Simulation summary

| Formula | Space group | Case | Functional | Remark | Substitutional energy [eV] |
|---|---|---|---|---|---|
| A15 PtMo3 | - | Pd_Pt, 1 in 8 | DFT (r2SCAN) | - | 0.82 |
| cubic Pd7Ge | Fm-3m | Sn_Ge, 1 in 4 | SCAN+rVV10 | doubtful: it includes the strain energy of another functional's geometry | -0.45 |
| cubic Ru3HfC | Pm-3m | F_C, 1 in 8 | hybrid DFT (HSE06) | doubtful: it includes the strain energy of another functional's geometry | 4.85 |
| LiTl4F5 | I4/m | O substituting for F (2-fold site), 1 in 15 | DFT (r2SCAN) | doubtful: it includes the strain energy of another functional's geometry | 3.85 |
| anti-ThCr2Si2-type BiLa2O2 | - | S_O, 1 in 10 | DFT (PBEsol) | - | 4.16 |
| monoclinic Sn3Bi2As6 | Cm | Al_Sn (site 3 of 3), 1 in 9 | DFT (r2SCAN) | doubtful: this method may have relaxed the cell to another structure than the given one | -0.03 |
| CoPtCu2 | P4mm | Al substituting for Pt, 1 in 8 | PET-OMat-S (machine-learned potential) | - | -1.19 |
| hexagonal Nb5BSi3 | P63/mcm | Al_B, 1 in 4 | PET-MAD-S 1.6 (machine-learned potential) | - | 2.25 |
| monoclinic SnZnAsSb | Cc | Hg_Zn, 1 in 8 | MS-PBEl | doubtful: it includes the strain energy of another functional's geometry | 0.38 |
| Yb2CN2O2 | P-3m1 | Si substituting for C, 1 in 4 | DFT (PBEsol) | - | 1.85 |
| 1T-HfTe2 | P-3m1 | As substituting for Te, 1 in 18 | PET-MAD-S 1.6 (machine-learned potential) | doubtful: it includes the strain energy of another functional's geometry | 0.89 |
| trigonal PtSnS2Te2 | P3m1 | As_S (site 1 of 2), 1 in 8 | DFT-LDA | doubtful: it includes the strain energy of another functional's geometry | 0.75 |
| In4P3As | P3m1 | Si substituting for As (site 1 of 2), 1 in 6 | r2SCAN+D4 | - | 1.79 |
| tetragonal Rh3Nb2Ta | P4/mmm | W_Ta, 1 in 4 | OFR2 | doubtful: it includes the strain energy of another functional's geometry | 0.63 |
| In3Ga2Al3As8 | P222 | Sn substituting for In (site 2 of 3), 1 in 6 | SevenNet-l3i5 (machine-learned potential) | - | 0.55 |
| trigonal Al2AgCo | P-3m1 | Hg_Al, 1 in 18 | DFT (PBEsol) | - | 1.08 |
| triclinic Zr4Sr4O11 | P1 | Y_Zr (site 4 of 4), 1 in 8 | DFT (PBEsol) | doubtful: the cell isn't fully relaxed | -0.32 |
| Cd3ZnS4 | P3m1 | Cu substituting for Zn (site 1 of 2), 1 in 6 | DFT (r2SCAN) | - | 1.97 |
| tetragonal Au2YMg2 | I4/mmm | Ga_Au, 1 in 10 | r2SCAN+SOC | doubtful: it includes the strain energy of another functional's geometry | 0.61 |
| tetragonal Al2MgO4 | I41/amd | Cr_Mg, 1 in 4 | DFT (PBEsol) | - | 4.33 |
| tetragonal Ni2FeNb | I4/mmm | Zr_Nb, 1 in 9 | DFT (PBEsol) | - | -0.19 |
| monoclinic Zn2Hg3Se5 | Cm | Cd_Hg (site 2 of 3), 1 in 9 | r2SCAN+D3(BJ)-ATM | - | -0.98 |
| monoclinic Ge7S2Se3Te2 | Cm | Bi_Te (site 2 of 2), 1 in 6 | DFT-LDA | doubtful: it includes the strain energy of another functional's geometry | 1.22 |
| tetragonal Au2Nb3 | I4/mmm | Ag_Au, 1 in 10 | r2SCAN+SOC | - | 0.73 |
| Zr5S2Se8 | P-1 | Sb substituting for S, 1 in 4 | r2SCAN+D3(BJ) | - | 3.18 |
| monoclinic Ga3In3P5As | Pm | Sn_Ga (site 1 of 3), 1 in 6 | DFT (PBEsol) | doubtful | 1.09 |
| RuO2 | P42/mnm | Pd substituting for Ru, 1 in 8 | r2SCAN+D3(BJ)-ATM | - | 1.82 |
| tetragonal AgZr2 | I4/mmm | Pb_Ag, 1 in 9 | DFT (PBEsol) | - | 0.13 |
| stannite-type SnZnCu2S4 | - | Pd_Zn, 1 in 4 | DFT (PBEsol) | - | 1.54 |
| trigonal RhTeBr | P3m1 | Mn_Rh, 1 in 9 | DFT (PBEsol) | doubtful: it includes the strain energy of another functional's geometry | 0.03 |
| Hf4TiC2N3 | Immm | S substituting for C, 1 in 6 | DFT (r2SCAN) | - | 1.01 |
| orthorhombic Ni5Pt6Mo | Cmmm | Fe_Pt (next to 2 Mo, 6 Ni and 4 Pt), 1 in 18 | SevenNet-0 (machine-learned potential) | - | -0.05 |